* Cl-covered Si(001)-2×1, strained by −1.5% in its plane, reaction H2(g) + Cl* → H* + HCl(g) (exchange with a surface group; the two bonds swap partners) at a surface Si atom, 2.29 nm² surface cell: r2SCAN+rVV10 zero-point vibrational energy (ZPVE) correction to the barrier height, measured from the adsorbed state 0.04 eV, ZPE correction to the transition state energy, referenced to the separated reactants 0.08 eV, zero-point vibrational energy (ZPVE) correction to the adsorption energy of the reactant before it reacts 0.03 eV, zero-point vibrational energy (ZPVE) correction to the reaction energy between separated reactants and separated products 0.08 eV
* gas-phase silylation Ru(EtCp)(dmpd) + SiH4 → Ru(SiH3)(dmpd) + EtCpH, EtCpH: 1-ethylcyclopentadiene, dmpd: 2,4-dimethylpentadienyl: PBE0-D3(BJ)//ωB97X-D3(BJ) (remark: not checked against measurements; the saddle lies below the separated products; part of the path wasn't followed, so the barrier may be higher) activation enthalpy at 298 K relative to the separated reactants on the singlet surface 119.5 kJ/mol
* gas-phase dissociation Zn(OEt)2 → Zn(OEt) + OEt: PBE0-D3(BJ)//ωB97X-D3(BJ) (remark: not checked against measurements; a structure keeps a stray imaginary mode) D_0 3.33 eV
* amorphous In-Ga-Zn oxide (In:Ga:Zn = 5:1:3), In atom (with a share of the trapped electrons; neighbours O at 2.17, 2.23, 2.24 and 2.25 Å; nearest metal Zn at 2.64 Å; 3.34 Å from the defect) at interstitial H (charge -1; as a hydroxyl; nearest metals Zn at 2.4 Å, Zn at 2.5 Å, In at 2.5 Å, In at 2.9 Å and In at 3.3 Å): LAK ΔSCF on r2SCAN geometries (remark: not checked against measurements; a learned potential made the glass; it may ionize in a larger cell; metals trap two of the electrons, and in HSE06 such forms are almost never as stable as charge +1; includes a lasting rearrangement of the glass; without the cell's charged background, about 0.2 eV higher per unit of positive charge) In 3d core-level shift (CLS) from the mean In binding energy in the pristine film -0.37 eV
* a free-standing (0001) film of 2 cation layers cut from wurtzite (P63mc) GaN, 2×2 cell, with 3 × (F⁻ added on the positive face and H⁺ added on the negative face) per 35 Å² cell: r2SCAN on r2SCAN+rVV10 geometries (remark: not checked against measurements; rough, as the bare film leaves this phase) ΔE per surface charge pair added by HF uptake, vs. the bare slab (negative if favorable) -1.896 eV
* the reaction SiCl2F* → SiCl2* + F* on Mo/Si-terminated tetragonal MoSi2(110): harmonic transition-state theory on r2SCAN+rVV10//rev-vdW-DF2 (remark: the same calculation in rev-vdW-DF2 missed its lab check on barriers; no saddle was found on the path) log10 k_fwd (s⁻¹) at 200 °C 5.9, log10 k_fwd (s⁻¹) at 300 °C 7.4, log10 k_fwd (s⁻¹) at 400 °C 8.4, log10 of the backward rate constant in site⁻¹ s⁻¹ at 300 °C and unit coverages 12.5
* low-density a-InGaZnO4 (ρ = 4.75 g/cm³), O atom (bonded to 1 In and 2 Ga; 3.34 Å from the defect) at an O vacancy (charge 0; the missing O was bonded to 1 In, 1 Ga and 2 Zn; nearest metals Zn at 2.1 Å, Ga at 2.2 Å, In at 2.3 Å, Zn at 2.4 Å and Zn at 3.0 Å): LAK on r2SCAN geometries (remark: such values missed their lab check; a learned potential made the glass) ¹⁷O quadrupolar coupling constant C_Q 5.78 MHz
* the aqueous cleavage of the In-P bond of In(OH)2(H2O)-PH2 (a cluster model of InP) by HCl, 3 further explicit waters, etchant at 1 mol/L, its parts already together, a path on which the metal first binds the new group: PBE0-D3(BJ)/SMD//B3LYP-D4 (remark: this method missed its lab check; the metal has fewer neighbors than in many solids, so may react far more easily than its film; the metal may hold too few waters; ωB97M-V's barriers on metals are below measured ones) Gibbs energy of activation at 25 °C taken as the largest increase from the reactants or any preceding minimum 82.8 kJ/mol, per-bond log10 TST rate (rate in s⁻¹) for 1 M preassociated etchant at T = 25 °C -1.7
* Al(CH3)F adsorbed on Mo(321): optB88-vdW//rev-vdW-DF2 (remark: the same calculation in rev-vdW-DF2 missed its lab check) reaction energy to form it from solid aluminum and gaseous CH4, HF and H2 -2.89 eV
* amorphous hydrogenated silicon carbonitride (a-SiCN:H) containing 39 at.% hydrogen (Si36N22C28H54 model), reaction Si-CH3 + NH3 → Si-NH2 + CH4 of one molecule with one Si-CH3 bond, TS at a single typical site (before reaction: bond length 1.87 Å, Si under attack with 2 N and 2 C neighbors, departing C with 3 H and 1 Si at 110°, 111° and 113° to the bond): r2SCAN+rVV10 (remark: the glass is a bond-switching model) ν_imag (rest of the glass frozen) 811 1/cm, separation between the Si under attack and the departing C 2.46 Å, internuclear distance r between the attacked silicon and the nitrogen of the attacking molecule 1.89 Å, d(N_molecule–H_transferred) 1.13 Å, d(C_leaving–H_transferred) 1.66 Å
* C [Fd-3m], Sb on C's site, charge +1: DFT-r2SCAN Sb–C distance to the 4 nearest C neighbors 1.88 Å, spring constant along the Sb–C axis for each of the 4 nearest C atoms 36.1 eV/Å²
* SiOCH, modeled as methylated amorphous SiO2 with 2.8 Si-CH3 and 1.4 OH per nm², tris(dimethylamino)silane adsorbed, 1.45 nm² supercell: r2SCAN+rVV10 (remark: not checked against measurements; one patch of a glass that a learned potential made; the slab may have a lower form) energy of molecular adsorption, with negative values meaning bound -0.88 eV
* Cu2O(100) with 5.6×10¹⁴ cm⁻² bridging OH (copper native oxide model), reaction O-[C3H9Si]* + MoCl5 → O-MoCl4* + [C3H9Si]Cl at a full inhibitor layer of (dimethylamino)trimethylsilane (bound by SiMe3(NMe2) + H* → SiC3H9* + C2H7N; 2.8 per nm²), less one molecule per cell,, 1.43 nm² supercell, gas pressure 10 Pa: transition-state theory on HSE06-D3(BJ)//r2SCAN+rVV10 (remark: not checked against measurements; an unconfirmed saddle; its electronic state is in doubt; with estimated vibrations) decadic logarithm of the rate coefficient in s⁻¹ for reaction out of the adsorbed state at 400 °C -5.1
* Au [Fm-3m], hop of a single Fe impurity into an adjacent Au vacancy, jump distance 2.92 Å, fractional displacement (0, 0.5, 0.5): RPBE + a wind-force scattering model (remark: the same calculation in r2SCAN missed its lab check; rough, as its electronic state may switch along the path; the functionals differ widely) electron-wind coefficient K = Z*_wind ρ for current along the jump (negative for a push along the electron flow) -167 μΩ-cm
* pair of neutral Br and Y atoms in vacuum, state: lowest found, energy reference: free atoms: scalar-relativistic r2SCAN (remark: not checked against measurements) pair potential V(r) at r = 2.2 Å -3.537 eV
* free-standing (011) slab of polar orthorhombic (Pca21) Hf0.5Zr0.5O2 with 12 cation layers, polar axis: c, ordering: alternate Hf/Zr planes, positive face: F⁻ added, negative face: O → F, count on each face: 1 per 37 Å² cell: r2SCAN+rVV10 (remark: not checked against measurements) d_7,8 (cation layers numbered from the P+ surface) 1.770 Å, d_8,9 (cation layers numbered from the P+ surface) 1.809 Å, d_9,10 (cation layers numbered from the P+ surface) 1.755 Å, d_10,11 (cation layers numbered from the P+ surface) 1.869 Å, d_11,12 (cation layers numbered from the P+ surface) 1.611 Å